Q: What does HSE06, of the electrons alone, at long wavelengths give for ZnAl2O4 spinel in Fd-3m?
A: The birefringence δ is 0.000 and the index of refraction is 1.773.
As measured, it has a refractive index of 1.805 (gahnite (spinel), at 589 nm, natural mineral).

Q: What does HSE06, on the structure from r2SCAN, of the electrons alone, at long wavelengths give for sodium ozonide in Imm2?
A: The birefringence δ is 0.416 and the index of refraction is 1.522.